DFT results

We ran r²SCAN on HSE06 geometries on Ca at the Al position neighboring Hf at the Al position in w-aluminum nitride (charge +1, spin 1/2, about C1 symmetry, nucleus: N with 4 Al at 1.85 to 1.90 Å, 2.76 Å from the atom with the most spin) (remark: in a test radical the isotropic part was over 25% off the all-electron value) and found that its isotropic hyperfine parameter A_iso of ¹⁴N is 5.63 MHz and its ¹⁴N anisotropic hyperfine constant b (A∥ = a + 2b) is 4.11 MHz.